[HSE06] Zn2InSbN4 in Pmn21: magnetic moment per atom = 0.00 μB per atom
[r2SCAN] AlZn2Sc3 in Cmmm, #65: magnetic moment per atom = 0.00 μB per atom
[HSE06] W2BiAgO8 in C2/m, #12: magnetic moment per atom = 0.00 μB per atom
[r2SCAN+rVV10] GaSrGe in P6_3/mmc, #194: magnetic moment per atom = 0.00 μB per atom
[HSE06] Li3LaBi2 in P-3m1: magnetic moment per atom = 0.00 μB per atom
[r2SCAN] K3SbS3 in P213: magnetic moment per atom = 0.00 μB per atom
[r2SCANh] Cu2ZnSiTe3S in Cm: magnetic moment per atom = 0.00 μB per atom
[r2SCAN] LaFe2P2 in I4/mmm: magnetic moment per atom = 0.00 μB per atom
[HSE06] BaTa2O6 in P-31m: magnetic moment per atom = 0.00 μB per atom
[optB86b-vdW] Si2S in Cmcm, #63: magnetic moment per atom = 0.00 μB per atom
[r2SCAN] Ga2FeMn in P4/mmm, #123: magnetic moment per atom = 0.00 μB per atom
[r2SCAN+rVV10] AlCd2AgTe4 in I-42m, #121: magnetic moment per atom = 0.00 μB per atom
[r2SCAN+rVV10] HfAs in P6_3/mmc, #194: magnetic moment per atom = 0.00 μB per atom
[r2SCAN] HgSrBr4 in I4_1/a, #88: magnetic moment per atom = 0.00 μB per atom
[HSE06] In2Mg3S6 in C2/m, #12: magnetic moment per atom = 0.00 μB per atom
[r2SCAN+rVV10] Y5SbSe4 in Immm, #71: magnetic moment per atom = 0.00 μB per atom
[r2SCAN+rVV10] ThOTe in P4/nmm: magnetic moment per atom = 0.00 μB per atom
[HSE06+D3] AgSb4Te7 in P-3m1, #164: magnetic moment per atom = 0.00 μB per atom
[r2SCAN+rVV10] Dy3Se2 in R-3m, #166 (remark: 4f moments left out): magnetic moment per atom = 0.20 μB per atom
[r2SCAN] SrPtB2O6 in R-3, #148: magnetic moment per atom = 0.00 μB per atom
[r2SCAN] Al3AgP2Te2 in P-4m2, #115: magnetic moment per atom = 0.00 μB per atom
[r2SCAN] B2 WMo in Pm-3m: magnetic moment per atom = 0.00 μB per atom
[r2SCAN] Cu6SnGe in Pmm2: magnetic moment per atom = 0.00 μB per atom
[HSE06] Ca2BiF in P21/c: magnetic moment per atom = 0.00 μB per atom